First-principles data

La₂S₄Zn (No. 62)
functional: r2SCAN+rVV10 shifted to the HSE06 gap
RI at 589 nm (along a): 2.42
refractive index along the b axis at 589 nm: 2.44
n (E ∥ c, λ = 589 nm): 2.39